Simulation summary

orthorhombic Mn2SeTe in No. 21, +2% uniaxial deformation along [001] by PBEsol => longest distance from Te to its first shell of neighbours 2.650 Å, mean transverse strain -0.858 %
monoclinic MgGeTe3 in No. 6, under biaxial strain of +1.2% in the (001) plane by rev-vdW-DF2 => longest distance from Te to its first shell of neighbours 3.214 Å, strain normal to the (001) plane -1.050 %
LiAuTe in Fddd, -1.5% uniaxial strain along [010] by PBE => longest distance from Te to its first shell of neighbours 2.961 Å, mean transverse strain 0.666 %
orthorhombic Cd3MnTe4 in No. 25 by r2SCAN => longest distance from Te to its first shell of neighbours 2.844 Å